First-principles data

Calculations on a (010)-oriented surface of Ni2CaP4 in Fddd, no. 70 (thickness t = 6.9 Å) with WC (remark: doubtful: it includes the strain energy of another functional's geometry) yield a surface energy per unit area of 1.2 J m⁻².
Calculations on a (001)-oriented surface of Nb4TiC4 in I4/m, no. 87 (thickness t = 4.4 Å) with HSE (remark: doubtful: it includes the strain energy of another functional's geometry) yield a surface energy per unit area of 2.0 J m⁻².
With DFT-LDA, we obtain for a (110)-oriented surface of AgUCsSe3 in Cmcm, no. 63 (thickness t = 12.1 Å) (remark: doubtful: it includes the strain energy of another functional's geometry) a surface energy per unit area of 0.6 J m⁻².
With TM, we obtain for the (110) surface of L10 CoNi in P4/mmm (8.6 Å film) (remark: doubtful: it includes the strain energy of another functional's geometry) a surface energy per unit area of 3.1 J m⁻².